Q: What does r2SCAN+SOC give for the Al_Zn defect in trigonal Zr3IrRhAuZn3 in P3, trigonal (1/9 substitution) (remark: doubtful: it includes the strain energy of another functional's geometry)?
A: The substitution energy is -0.63 eV.

Task: estimate the HSE06+D3 result for an atomically thin sheet of monoclinic Mo2SSe2Te in Cm, monoclinic (4 monolayers) (remark: doubtful).
Answer: electron affinity 3.92 eV

Q: What does PBEsol give for orthorhombic Sr2PdAuIn4(010) surface in Amm2, orthorhombic (6.8 Å thick film)?
A: The work function is 3.44 eV.

Q: What does PET-OMat-S (machine-learned potential) give for monoclinic Sr2Pd2CuGe3 in Pm, monoclinic?
A: The volume is 21.5 Å³ per atom.

Task: estimate the r²SCAN result for monoclinic Sc6SnSe5 in C2/m, monoclinic.
Answer: lattice constant a 6.787 Å, lattice constant b 11.73 Å and lattice constant c 6.789 Å

Task: estimate the r²SCAN result for the Si_As defect (4-fold site) in hexagonal Na3Ca3AlAs4 in P6_3mc, hexagonal (1/16 substitution) (remark: doubtful: the moment doesn't fit the electron count, so bands are partly filled on this k-mesh).
Answer: net spin moment of the cell 0.889 μB and largest spin moment on one atom 0.223 μB

Q: What does PBEsol+DMFT give for the Ge_Se⁰ defect (3-fold site) in cubic Cr4GeSe8 in F-43m, cubic (26 atoms per supercell)?
A: The largest lasting moment of a d shell in the paramagnet is 3.122 μB and the largest instantaneous moment of a d shell is 3.366 μB.

Q: What does r2SCAN+rVV10 give for the S_Cl defect in a sheet of thallium oxychloride (TlOCl) (1/8 substitution)?
A: The substitution energy is 2.37 eV.

Q: What does HSE06 give for a (100) film of CuAsSe2 (about 8 Å thick (on the ordered crystal's own axes), with Bi for the outermost As)?
A: The ionization energy is 4.70 eV.

Task: estimate the AM05 result for tetragonal MgVGe in P4/nmm, tetragonal.
Answer: density of states within about 0.2 eV of the Fermi level 0.520 states/eV per atom

Q: What does LDA give for the (0001) surface of K2Na2HgAs2 in R-3m (9.4 Å film)?
A: The electron affinity is 1.66 eV.

Task: estimate the r2SCAN+D3(BJ)-ATM result for the As_Se defect in monoclinic NbSeI3 in C2/c, monoclinic (1/8 substitution).
Answer: calculated widest gap near the Fermi level 0.487 eV and calculated gap between filled and empty levels 0.487 eV

Task: estimate the PET-OMat-S (machine-learned potential) result for the V_La⁰ defect in orthorhombic La2Ir3ZnGe4 in C222, orthorhombic (30-site supercell, all Δμ = 0 relative to the elemental phases).
Answer: formation energy 3.99 eV

Task: estimate the LDA result for the Cu_Sn⁰ defect in orthorhombic CuSnAsS4 in Imma, orthorhombic (28 atoms per supercell) (remark: doubtful).
Answer: net spin moment of the cell 0.274 μB and largest spin moment on one atom 0.050 μB

Q: What does r²SCAN give for the (11-20) surface of In2PAs in P-6m2 (5.8 Å film) (remark: doubtful)?
A: The density of states within about 0.2 eV of the Fermi level is 0.416 states/eV per atom.

Task: estimate the r²SCAN result for tetragonal BaIr2B2(101) surface in I4/mmm, tetragonal (3.7 Å thick film).
Answer: work function 4.29 eV

Q: What does DD-RSH-CAM give for the Ga_Nb defect in monoclinic indium niobate (InNbO4) in P2/c, monoclinic (1/4 substitution) (remark: doubtful)?
A: The calculated widest gap near the Fermi level is 4.125 eV.

Task: estimate the HLE16 result for monoclinic ordered Sr0.2Ca0.8O(010) surface in C2/m, monoclinic (6.8 Å thick film).
Answer: ionization energy 4.39 eV

Task: estimate the PBEsol result for monoclinic Ca2ZnGa6 in C2/m, monoclinic.
Answer: density of states within about 0.2 eV of the Fermi level 0.332 states/eV per atom

Task: estimate the r²SCAN result for trigonal Al5Si in P31m, trigonal (remark: doubtful: the k-mesh, or the interpolation on it, may be too coarse).
Answer: lattice constant a 4.882 Å and lattice constant c 4.528 Å

Q: What does optB86b-vdW give for Ga substituting for Zn (site 3 of 3) in Zn5S2Se3 in Cm (1 in 15) (remark: doubtful: the moment doesn't fit the electron count, so bands are partly filled on this k-mesh)?
A: The net spin moment of the cell is 0.554 μB and the largest spin moment on one atom is 0.147 μB.

Q: What does HSE12s give for orthorhombic AgCu3(001) surface in Imma, orthorhombic (22.1 Å thick film)?
A: The work function is 4.15 eV.

Q: What does r2SCAN+rVV10 give for the Cu_Ni defect (next to 4 Mo and 8 Pt) in monoclinic MoPt4Ni3 in C2/m, monoclinic (1/12 substitution) (remark: doubtful: it includes the strain energy of another functional's geometry)?
A: The substitution energy is 0.23 eV.

Task: estimate the PBEsol+SOC result for Mo substituting for Ge in Ge in P-3m1 (1 in 36).
Answer: net spin moment of the cell 1.989 μB, largest spin moment on one atom 1.538 μB and largest orbital moment on one atom, in size 0.005 μB

Task: estimate the HSE06 result for monoclinic Cd2Hg8SeS3Te6 in Pm, monoclinic (remark: doubtful: it includes the strain energy of another functional's geometry).
Answer: energy of mixing from CdHg4Se2Te3 and CdHg4S2Te3 in the R3m structure 0.120 meV/atom

Q: What does PBEsol give for the N_C defect in hexagonal Mo4InGeC2 in P-6m2, hexagonal (1/8 substitution)?
A: The density of states within about 0.4 eV of the Fermi level is 0.594 states/eV per atom.

Q: What does HSE06 give for orthorhombic ScPdCu in Cmcm, orthorhombic?
A: The density of states within about 0.2 eV of the Fermi level is 0.527 states/eV per atom.

Task: estimate the r2SCAN+rVV10 result for tetragonal ordered Ta0.75Nb0.25Sn2 in P422, tetragonal.
Answer: density of states within about 0.4 eV of the Fermi level 0.517 states/eV per atom and energy of mixing from TaSn2 and NbSn2 in the I4/mcm structure -0.919 meV/atom

Q: What does rVV10 give for a sheet of Nb4GeSe8 in C2/m (2 layers)?
A: The work function is 5.56 eV.

Q: What does PBEsol give for the B_Ga defect in tetragonal In2GaAlSb4 in P-4m2, tetragonal (1/4 substitution)?
A: The substitution energy is 1.95 eV.

Q: What does PBEsol give for trigonal Mg6RhAg2(10-10) surface in P-3m1, trigonal (8.0 Å thick film)?
A: The surface energy is 0.99 J/m².

Task: estimate the r2SCAN+rVV10 result for triclinic NiPtCu12 in P-1, triclinic.
Answer: density of states within about 0.4 eV of the Fermi level 0.404 states/eV per atom